Simulation summary

formula, symmetry, system, theory, remark, result
Co1 Ir2 Ti4, #166, -, MACE-MPA-0 (machine-learned potential), -, V/N 16.0 Å³/atom
Nb2 Ta1 W5, #139, "Sc dopant on a Ta site (ScTa), 1 in every 4 substituted", r²SCAN+SOC, -, substitution energy 1.54 eV
Cl3 Pu1, #176, "(0001) surface, 8.3 Å thick film", LDA+U, -, surface formation energy 0.41 J/m2
Ca1 Cl2 H12 O6, #150, "neutral native H interstitial (H_i), supercell of 42 atoms", optB86b-vdW, doubtful: the cell's symmetry or starting geometry may have kept it from a lower structure, total spin magnetic moment of the cell 0.324 Bohr magnetons; maximum local spin moment 0.007 Bohr magnetons